First-principles data

(20-23) hexagonal HfTa2W2B4C3 surface (P-6m2, #187) / GGA-PBEsol / surface energy: 3.6 J/m2
tetragonal Cu2IrWRe2S8 (I-42m, #121) / r²SCAN / volume: 17 Å³/atom
tetragonal Ni2Pd3Cu (P4/mmm, #123) / r²SCAN / density: 10.61 g/cm³ / energy above competing phases: 43 meV/atom / cohesive energy: 4.26 eV/atom / states at Fermi level: 1.15 per eV per atom
monoclinic CoGaNbS4 (P21/m, #11) / r²SCAN+rVV10 / formation energy: -0.9 eV/atom
triclinic HfMo2Mn (P1, #1) / r²SCAN / density: 10.26 g/cm³ / energy above competing phases: 48 meV/atom / cohesive energy: 5.30 eV/atom / states at Fermi level: 0.55 per eV per atom
tetragonal Ba5CAs2 (I41/a, #88) / r²SCAN / density: 3.74 g/cm³ / energy above competing phases: 24 meV/atom / cohesive energy: 3.79 eV/atom / states at Fermi level: 0.27 per eV per atom
Fe2SiO3Se (Cmcm) / r²SCAN+rVV10 / formation energy: -1.7 eV/atom
Ti2Mo2C3 (C2/m) / r²SCAN / shear modulus: 157 GPa / Young's modulus: 385 GPa
Mn3Ir (Cmcm) / r²SCAN / largest atomic moment: 3.77 μB / magnetisation: 0.81 T / size of the spin polarisation at Fermi level: 39 % / lead of parallel spins over the best other order: -371 meV per magnetic atom [observed: Mn3Ir (phase not stated): ordered moment = 2.6 μB (for Mn)]
Th2TeS (P63/mmc) / HSE / calculated band gap: 0.0 eV
monoclinic ScWCu2C (C2/m, #12) / r²SCAN / formation energy: -0.2 eV/atom
trigonal Sn5Te4 (P-3m1, #164) / r²SCAN+rVV10 / magnetic moment: 0.0 μB/atom
hexagonal NaV3O6 (P63/m, #176), compare: mixture / BEEF-vdW / formation energy in BEEF-vdW: -2.278 eV per atom / spread of the formation energy over BEEF-vdW's ensemble: 0.274 eV per atom / spread of the energy above the mixture of its competing phases: 13 meV per atom / share of the ensemble in which it lies below the mixture of its competing phases: 0.00 %
rhombohedral GaAlS3 (R3m, #160), non-spin-polarized / r²SCAN+rVV10 / volume: 19 Å³/atom
ScMgNi5 (R3) / r²SCAN / largest atomic moment: 0.79 μB / magnetisation: 0.18 T / size of the spin polarisation at Fermi level: 46 %
orthorhombic ZrVGe2 (Pnnm, #58) / r²SCAN (remark: the magnetic order is undecided) / magnetic moment: 0.1 μB/atom
orthorhombic Hf3MoAs6 (Pmc21, #26) / r²SCAN+rVV10 / density: 9.79 g/cm³ / energy above competing phases: 48 meV/atom / cohesive energy: 5.22 eV/atom / states at Fermi level: 0.21 per eV per atom
triclinic Mg2ScCr3O6(CO3)2 (P1, #1) / HSE / calculated band gap: 4.4 eV
tetragonal K2SeI6 (I4/m, #87) / r²SCAN+rVV10 / density: 4.39 g/cm³ / energy above competing phases: 25 meV/atom / cohesive energy: 2.22 eV/atom
monoclinic BaY2TiO6 (P21, #4) / r²SCAN / magnetic moment: 0.0 μB/atom
rhombohedral HfO(C2O4) (R-3m, #166) / r²SCAN+rVV10 / magnetic moment: 0.0 μB/atom
trigonal In2N (P-3m1, #164) / r²SCAN / density: 6.90 g/cm³ / energy above competing phases: 261 meV/atom / cohesive energy: 3.00 eV/atom / states at Fermi level: 0.24 per eV per atom
monoclinic NiTi2NbN5 (P21, #4) / r²SCAN / formation energy: -1.0 eV/atom
FrCsPtSb2 (Cmcm) / r²SCAN+rVV10 / magnetic moment: 0.0 μB/atom